First-principles data

formula; system; theory; remark; shortest O-Al bond distance [angstrom]; longest O-Al bond distance [angstrom]; substrate–adsorbate bond distance d(O–Si) [angstrom]
bare amorphous Al2O3; "surface O atom (bonded to 2 Al, and to Si of the adsorbate; 0.1 Å above the adsorbate-free surface's top heavy atom) beside reacted SiH4 (split into SiH3 (on O) and H (on Al)), coverage 0.90 per nm²"; r²SCAN+rVV10; "one small patch, and a learned potential made the glass; other products may be lower"; 1.86; 1.92; 1.67